crystal	symmetry	case	functional	remark	substitutional energy [eV]
Al3B2P5	Cm	C incorporated on the P sublattice (CP) (next to 1 Al and 3 B), site fraction 1/15	DFT-PBE	-	2.76
TiSi	Cmmm	Mg incorporated on the Ti sublattice (MgTi), site fraction 1/16	MACE-MPA-0 (machine-learned potential)	-	1.20
ScCd3	P63/mmc	Mn incorporated on the Sc sublattice (MnSc), site fraction 1/6	DFT-PBEsol	-	2.03
beta-BiI	-	Te incorporated on the I sublattice (TeI) (site 1 of 2), site fraction 1/12	PBE+D3(BJ)	doubtful	1.14
InAlO3	R3c	Ge incorporated on the Al sublattice (GeAl), site fraction 1/8	DFT-PBE	-	4.96
pyrite-type OsS2	Pa-3	N substituting for S, 1 in 32	DFT-PBEsol	-	3.27
C40 CrSi2	P6222	Nb substituting for Cr, 1 in 9	DFT-PBEsol	doubtful	0.21
Al4N3P	Pm	Si incorporated on the N sublattice (SiN) (site 1 of 3), at a (001) biaxial strain of +1.5% (ordered structure's axes), site fraction 1/12	PBE+D3(BJ)	doubtful: it includes the strain energy of another functional's geometry	5.22
LaNiSi	I41md	Co incorporated on the Ni sublattice (CoNi), at a (001) biaxial strain of -1.5% (ordered structure's axes), site fraction 1/10	DFT-PBEsol	-	0.44
In4AlGaP4As2	P2	Sn incorporated on the As sublattice (SnAs), site fraction 1/4	revPBE	doubtful: it includes the strain energy of another functional's geometry	1.42
Li2PdAl	F-43m	Ge incorporated on the Al sublattice (GeAl), site fraction 1/8	BLYP	doubtful: it includes the strain energy of another functional's geometry	0.19
W	Im-3m	Cu substituting for W, 1 in 32	DFT (r2SCAN)	doubtful	1.60
LiH	Fm-3m	Na incorporated on the Li sublattice (NaLi), site fraction 1/27	vdW-DF-cx	-	0.82
Pt3PdGeSi3	Pm	Al substituting for Si (next to 1 Pd, 5 Pt and 2 Si), 1 in 12	DFT-PBE	doubtful: it includes the strain energy of another functional's geometry	-0.94
rocksalt AlAs	-	Si incorporated on the As sublattice (SiAs), site fraction 1/27	vdW-DF-cx	doubtful: it includes the strain energy of another functional's geometry	1.18
TaNbO5	P1	Ti incorporated on the Ta sublattice (TiTa) (site 3 of 3), site fraction 1/6	DFT (r2SCAN)	-	2.00
GaAl2BP4	Pmm2	Si incorporated on the B sublattice (SiB), site fraction 1/4	DFT (LDA)	doubtful	-0.55
PtZn2	Fm-3m	Au incorporated on the Pt sublattice (AuPt), site fraction 1/8	SevenNet-0 (machine-learned potential)	-	0.37
ordered SnS1.5Se0.5	P3m1	As incorporated on the Se sublattice (AsSe), site fraction 1/4	MACE-MPA-0+D3(BJ) (machine-learned potential)	-	1.44
CoNi3Si4	R3	Ge incorporated on the Si sublattice (GeSi) (next to 1 Co, 6 Ni and 6 Si), site fraction 1/16	MACE-MPA-0 (machine-learned potential)	-	0.72
SrCu2Sb2	Cmme	Cd incorporated on the Sb sublattice (CdSb) (5-fold site), site fraction 1/12	DFT-PBEsol	-	1.21
InGa2Al3As6	P1	Sb incorporated on the As sublattice (SbAs) (site 4 of 6), site fraction 1/12	PET-OMat-S (machine-learned potential)	-	0.61
TaNb2P3	P-6m2	vanadium incorporated on the Nb sublattice, site fraction 1/8	PET-OMat-S (machine-learned potential)	-	0.68
TiSiC2	P3m1	Al substituting for Si (site 1 of 2), 1 in 8	DFT (LDA)	doubtful: it includes the strain energy of another functional's geometry	1.53